Calculations on a silicon substitutional on hafnium neighboring the oxygen vacancy (Si$_{\mathrm{Hf}}$–V$_{\mathrm{O}}$) in monoclinic HfO$_{2}$ [P2$_{1}$/c] with hybrid DFT (HSE06) yield a metastable (+/2+) double donor level above the valence band of 4.27 eV, a metastable (+/2+) double donor level below the conduction band of 1.42 eV, a metastable (0/+) donor level above the valence band of 3.75 eV, a metastable (0/+) donor level below the conduction band of 1.94 eV, a metastable (3-/2-) triple acceptor level above the valence band of 5.37 eV and a metastable (3-/2-) triple acceptor level below the conduction band of 0.32 eV.

With r2SCAN with HSE06 band edges, we obtain for the platinum vacancy (V$_{\mathrm{Pt}}$) in MgPdPt$_{2}$O$_{6}$ [Cmmm] an unpaired electron number in the q = -2 state of 2, an unpaired electron number in the q = -3 state of 1 and an unpaired electron number in the q = -4 state of 0.00.